Computed values

aluminum molybdenum oxide (Al2MoO6) (P4_2/mnm, tetragonal)
functional: DFT-r2SCAN
dω_max/dP: 4.4 cm-1/GPa
Grüneisen constant of the highest-frequency vibration: 1.16
lowest Grüneisen parameter among modes from 50 cm-1 upward: -3.3
bulk modulus B: 232 GPa

Mn2As (P4/nmm)
functional: DFT-r2SCAN
dω_max/dP: 5.0 cm-1/GPa
Grüneisen constant of the highest-frequency vibration: 1.44
lowest Grüneisen parameter among modes from 50 cm-1 upward: 0.8
bulk modulus B: 74 GPa

GeSiTe3 (P-31m)
functional: r2SCAN+rVV10
dω_max/dP: 7.1 cm-1/GPa
Grüneisen constant of the highest-frequency vibration: 0.39
lowest Grüneisen parameter among modes from 50 cm-1 upward: -0.1
bulk modulus B: 26 GPa

CuAlTeSe (I212121)
functional: DFT-r2SCAN
dω_max/dP: 6.2 cm-1/GPa
Grüneisen constant of the highest-frequency vibration: 1.13
lowest Grüneisen parameter among modes from 50 cm-1 upward: -1.3
bulk modulus B: 62 GPa